Simulation summary

Q: What does r2SCAN meta-GGA give for ordered W0.75Mo0.25 (110) (Fm-3m, cubic)?
A: The r2SCAN-calculated adsorption energy E_ads for H2O is -0.70 eV, the r2SCAN-calculated adsorption energy E_ads for NH3 is -1.10 eV and the r2SCAN adsorption energy difference (H2O minus NH3) is 0.401 eV.